## monoclinic ordered Mg0.25Zn0.25Cd0.5O in Cm, superlattice with a 1 + 1 repeat
revPBE+D3(BJ) results
remark: doubtful: it includes the strain energy of another functional's geometry
E_form: -1.43 eV atom⁻¹

## tetragonal LaPtSi in I41md
r2SCAN+rVV10 results
remark: doubtful: it includes the strain energy of another functional's geometry
E_form: -1.25 eV atom⁻¹